Simulation summary

La$_2$AuZnSi$_2$ (P$\bar{6}$m2), (11$\bar{2}$0) slab, 4.3 Å film / HSE06 hybrid DFT / density of states within about 0.2 eV of the Fermi level: 0.724 states/eV per atom
CaZn$_2$Bi$_2$ (P$\bar{3}$m1), (10$\bar{1}$1) slab, 7.0 Å film / r2SCAN meta-GGA / electron affinity: 3.87 eV
CaGeO3 (C2/c), (001) surface, 5.4 Å film / DFT-LDA / ionization energy: 6.23 eV
Au$_6$ZnCu (P4/mmm) / PBEsol+D3 / density of states within about 0.4 eV of the Fermi level: 0.297 states/eV per atom
ordered Sc$_{4.5}$Al$_{1.5}$N (P$\bar{3}$m1), neutral vacancy on the Sc sublattice (13-fold site), 28-atom cell / mBEEF / density of states within about 0.4 eV of the Fermi level: 0.676 states/eV per atom
Zr$_3$Pt$_3$ZnAl$_2$ (Amm2), (010) slab, 6.1 Å film / DFT (PBEsol) / work function: 3.88 eV
Zr$_4$Cu$_3$ (I4/mmm), (100) slab, 8.0 Å film / r2SCAN meta-GGA / surface energy: 2.01 J/m2
Cu$_6$Zn$_5$Ge (P2/m) / PET-OMat-S (machine-learned potential) / shear modulus (Hill average): 40.72 GPa / Young's modulus (Hill average): 108.2 GPa / Poisson's ratio (Hill average): 0.329 / longitudinal speed of sound in a polycrystal: 4.410 km/s / transverse speed of sound in a polycrystal: 2.228 km/s / elastic Debye temperature: 314.9 K
Fe$_{11}$RuSi$_2$ (Pm), middle pair / r2SCAN meta-GGA / shortest distance between the two Ru atoms: 4.050 Å
ScHfMo$_4$ (F$\bar{4}$3m) / BLYP / density of states within about 0.4 eV of the Fermi level: 0.844 states/eV per atom
MnAu$_4$Zn$_3$ (P4/mmm) / r2SCAN meta-GGA (remark: not the ground state) / density of states within about 0.4 eV of the Fermi level: 0.286 states/eV per atom / spin polarisation near the Fermi level: -12.40 % / largest spin moment on one atom: 4.160 μB
Y$_2$Au$_2$Bi (P4/mbm), (100) slab, 11.8 Å film / HSE06 hybrid DFT (remark: doubtful: it includes the strain energy of another functional's geometry) / surface energy: 1.07 J/m2
YCoAl$_2$, (001)-oriented film, about 14 Å thick, with Ga for the outermost Al / DFT-LDA / density of states within about 0.2 eV of the Fermi level: 0.657 states/eV per atom
Nb2CrRuN2 (P4mm) / DFT (PBEsol) / volume: 11.3 Å³/atom
Ti8C4N3O (R-3m) / DFT-LDA / density of states within about 0.4 eV of the Fermi level: 0.343 states/eV per atom
stannite Cu2HgSiTe4 (I-42m) / B1WC / theoretical widest gap near the Fermi level: 1.057 eV / theoretical gap between filled and empty levels: 1.057 eV
AuAl (P4/nmm), neutral vacancy on the Al sublattice, 32-atom cell / r2SCAN meta-GGA / density of states within about 0.4 eV of the Fermi level: 0.211 states/eV per atom
At$_2$Br, Br-site I in a sheet, 1 in 12 / r2SCAN meta-GGA (remark: doubtful: two programs disagree under PBEsol) / lattice constant a: 4.734 Å
ordered GaP$_{0.125}$As$_{0.875}$ (I$\bar{4}$2m), Ga-site Sn (next to 3 As and 1 P), 1 in 16 / MS-PBEl (remark: doubtful: it includes the strain energy of another functional's geometry) / substitution energy: 1.41 eV
Ti$_6$GeSi$_2$ (P31m), Ti-site Mg (11-fold site), 1 in 18 / HSE06 hybrid DFT / density of states within about 0.4 eV of the Fermi level: 0.451 states/eV per atom
YSO (Cmce), (110) slab, 7.7 Å film / r2SCAN meta-GGA / electron affinity: 2.35 eV
Sc4TiN4 (I4/m), (100) surface, 10.4 Å film / r2SCAN meta-GGA / density of states within about 0.2 eV of the Fermi level: 0.475 states/eV per atom
HfPd$_3$ (Pm$\bar{3}$m), Hf-site Zr, 1 in 8 / DFT (PBEsol) (remark: doubtful: the average over energy may be far from the value at the Fermi level itself, and can even change the other way) / density of states within about 0.4 eV of the Fermi level: 0.586 states/eV per atom
Mg$_2$Ga$_2$S$_2$Se$_3$ (P$\bar{3}$m1) / r2SCAN+D3(BJ) / formation energy: -1.18 eV/atom
Ti$_4$Nb$_4$Mo$_4$CoCu$_3$ (P$\bar{4}$3m) / HSE06 hybrid DFT (remark: doubtful: it includes the strain energy of another functional's geometry) / energy of mixing from TiNbMoCo and TiNbMoCu in the F-43m structure: -35.87 meV/atom
elpasolite Rb$_2$NaNiF$_6$, (110) slab, 11.8 Å film / HSE06 hybrid DFT (remark: doubtful: the result may owe much to the strain of another method's geometry) / theoretical band gap: 0.83 eV
Cu$_6$ZnGa (P$\bar{6}$m2), Ga-site Li, 1 in 6 / BEEF-vdW / density of states within about 0.4 eV of the Fermi level: 0.292 states/eV per atom
MgZrTa2O8 (P2), N substituting for O (site 2 of 4), 1 in 16 / N12 / net spin moment of the cell: 0.999 μB / largest spin moment on one atom: 0.572 μB
RbVCl$_6$ (C2/m) / r2SCAN meta-GGA / volume: 29.1 Å³/atom
Cr$_4$AuGeC$_2$ (P$\bar{6}$m2), Cr-site Sb (site 2 of 2), 1 in 16 / PET-OMat-S (machine-learned potential) / substitution energy: 2.75 eV
L10 CoNi (P4/mmm), (110) surface, 8.6 Å film / TM / net magnetic moment: 1.27 μB/atom
Sr$_2$CaWN$_4$ (Pmn2$_1$), W-site Ta, 1 in 4 / vdW-DF-cx (remark: doubtful: it includes the strain energy of another functional's geometry) / substitution energy: 0.47 eV